| compound | symmetry | system | functional | remark | result |
|---|---|---|---|---|---|
| Zr<sub>4</sub>VCN<sub>4</sub> | I4mm, tetragonal | (110) slab, thickness t = 4.5 Å | HSE06 hybrid DFT | - | net magnetic moment μ 0.20 Bohr magnetons per atom |
| Mg-Ag-Pd-Zn compound Mg<sub>2</sub>Ag<sub>3</sub>PdZn<sub>2</sub> | Fmmm, orthorhombic | - | r2SCAN meta-GGA | doubtful: the cell and its end members may not have kept one structure | mixing energy relative to MgAg<sub>2</sub>Zn and MgPd<sub>2</sub>Zn in the P4/mmm structure 15.16 meV/atom |
| CaNi5Al7 | C2 | Si substituting for Al (next to 6 Al and 4 Ni), 1 in 14 | DFT (PBEsol) | - | average DOS within approximately ±0.4 eV of the Fermi level 0.463 states/eV per atom |
| NpAsTe | P4/nmm, tetragonal | (100) slab, thickness t = 10.1 Å | DFT-LDA | - | average DOS within approximately ±0.2 eV of the Fermi level 3.142 states/eV per atom; degree of spin polarisation around E<sub>F</sub> 95.31 %; highest spin moment of any atom 3.583 μ_B |
| Pd4Ag3Ga | I4/mmm | (100) surface, 4.2 Å film | MACE-MPA-0 (machine-learned potential) | - | γ<sub>surf</sub> 0.97 J/m2 |
| NaPb<sub>2</sub>O<sub>6</sub>I | P2<sub>1</sub>/c, monoclinic | N dopant on an O site (site 3 of 3), 1 out of 24 | DFT (PBEsol) | - | total spin moment m<sub>s</sub> of the cell 1 μ_B; highest spin moment of any atom 0.411 μ_B |
| Al<sub>5</sub>PAsSb<sub>3</sub> | R3m, rhombohedral | (11-20) slab, thickness t = 8.4 Å | HSE12 | - | computed bandgap 1.66 eV |
| cubic Laves phase Mg<sub>2</sub>Th | - | neutral Th-on-Mg antisite, 24-atom supercell, Mg-rich conditions | r2SCAN+SOC | doubtful: it includes the strain energy of another functional's geometry | formation energy 0.74 eV |
| MgH<sub>2</sub>OCl<sub>2</sub> | Pnma, orthorhombic | Se dopant on a Cl site (4-fold site), x_Se = 12.5% | DFT-LDA | doubtful: the moment doesn't fit the electron count, so bands are partly filled on this k-mesh | total spin moment m<sub>s</sub> of the cell 0.667 μ_B; highest spin moment of any atom 0.275 μ_B |
| ordered Hg<sub>0.5</sub>Zn<sub>0.5</sub>S | Pmn2<sub>1</sub>, orthorhombic | (100) slab, thickness t = 9.8 Å | DFT (PBEsol) | - | conduction band minimum below the vacuum level 4.54 eV |
| Zr<sub>3</sub>FeAl<sub>3</sub>Si<sub>2</sub> (zirconium iron aluminum silicide) | P-62m, hexagonal | (10-10) slab, thickness t = 11.4 Å | HSE06 hybrid DFT | doubtful: it includes the strain energy of another functional's geometry | γ<sub>surf</sub> 1.57 J/m2 |
| naquite (FeSi) | - | Cd dopant on a Fe site, 1 out of 32 | optPBE-vdW | - | substitution energy E<sub>sub</sub> 3.63 eV |
| Au-Zn-In compound Au<sub>2</sub>Zn<sub>2</sub>In | P4/mbm, tetragonal | - | PBEsol+SOC | - | average DOS within approximately ±0.2 eV of the Fermi level 0.289 states/eV per atom |
| CoCuAl3 | R3m | (11-20) surface, 6.8 Å film | HSE06 hybrid DFT | doubtful | vacuum work function 4.22 eV |
| Rh-Ni compound Rh<sub>3</sub>Ni<sub>2</sub> | I4/mmm, tetragonal | Au dopant on a Rh site (next to 4 Ni and 8 Rh), 1 out of 15 | optB88-vdW | - | average DOS within approximately ±0.4 eV of the Fermi level 1.662 states/eV per atom |
| stannite-type Cu<sub>2</sub>CoGeS<sub>4</sub> | - | Al dopant on a Ge site, 1 out of 4 | r2SCAN+rVV10 | not the ground state; doubtful: it includes the strain energy of another functional's geometry | substitution energy E<sub>sub</sub> -1.93 eV |